{"formula": "ZnGaAsS", "sg": "R3m, no. 160", "xc": "DFT-HSE06", "magnetic moment [μB per atom]": 0.00}
{"formula": "Al8BiAs7", "sg": "F-43m", "xc": "DFT-r2SCAN", "magnetic moment [μB per atom]": 0.00}
{"formula": "thorite (thorium orthosilicate)", "xc": "DFT-r2SCAN", "magnetic moment [μB per atom]": 0.00}
{"formula": "kesterite CZTSe", "sg": "I4̄, no. 82", "xc": "DFT-HSE06", "magnetic moment [μB per atom]": 0.00}
{"formula": "HfTaSe", "sg": "P4/nmm, no. 129", "xc": "rVV10", "magnetic moment [μB per atom]": 0.00}
{"formula": "MnCoSn4", "sg": "I422", "xc": "DFT-r2SCAN", "magnetic moment [μB per atom]": 0.00}
{"formula": "Y₂CoGe₆", "sg": "Cmmm, no. 65", "xc": "DFT-r2SCAN", "magnetic moment [μB per atom]": 0.00}
{"formula": "Ba₃VO₅", "sg": "I4/mcm, no. 140", "xc": "DFT-HSE06", "remark": "the magnetic order is undecided", "magnetic moment [μB per atom]": 0.00}
{"formula": "Dy2AuBi4", "sg": "P-4m2", "xc": "r²SCAN+rVV10", "remark": "4f moments left out", "magnetic moment [μB per atom]": 0.00}
{"formula": "Pb2Bi2Po5", "sg": "P-3m1", "xc": "r²SCAN+rVV10", "magnetic moment [μB per atom]": 0.00}
{"formula": "GeMoO₂", "sg": "P1̄, no. 2", "xc": "DFT-r2SCAN", "magnetic moment [μB per atom]": 0.00}
{"formula": "Ca₃NbV₁₂O₃₂", "sg": "C2/m, no. 12", "xc": "r²SCAN+U", "remark": "the magnetic order is undecided", "magnetic moment [μB per atom]": 0.15}
{"formula": "La₄Ru", "sg": "I4₁/amd, no. 141", "xc": "DFT-r2SCAN", "magnetic moment [μB per atom]": 0.00}
{"formula": "Y₇AlCr₈Te₈O₄₈", "sg": "P1̄, no. 2", "xc": "r²SCAN+U", "magnetic moment [μB per atom]": 0.00}
{"formula": "Hg₃In₂Se₆", "sg": "R3, no. 146", "xc": "r²SCAN+rVV10", "magnetic moment [μB per atom]": 0.00}
{"formula": "Ta₄NiGa", "sg": "I422, no. 97", "xc": "DFT-r2SCAN", "magnetic moment [μB per atom]": 0.00}